Simulation summary

We ran HSE06 ΔSCF on r2SCAN+rVV10 geometries on a C atom (bonded to 3 H and Al; C-Al 1.96 Å) of intact adsorbed AlMe3 on (101) surface of α-cristobalite SiO2 with a single-silanol density of 4.9 nm⁻² (areal coverage of 0.61 per square nanometer) (remark: not checked against measurements) and found that its C 1s XPS chemical shift vs. gas-phase Al(CH3)3 (its C bonded to 3 H and Al) is -1.05 eV. When a C atom (in CH3Al; bonded to 3 H and Al) of reacted AlHMe2 (split into CH3Al (on O), H (on Al) and CH3 (on Al)) on Al2O3(0001) (α phase, clean surface) (areal coverage of 0.73 per square nanometer) is calculated with r2SCAN ΔSCF on r2SCAN+rVV10 geometries (remark: not checked against measurements; other products may be lower), the core-level C 1s binding-energy shift (relative to C bonded to 3 H and Al in gaseous AlHMe2) is -1.57 eV, the initial-state part of the C 1s shift (relative to C bonded to 3 H and Al in gaseous AlHMe2) is -0.64 eV and the final-state (screening) part of the C 1s shift (relative to C bonded to 3 H and Al in gaseous AlHMe2) is -0.93 eV.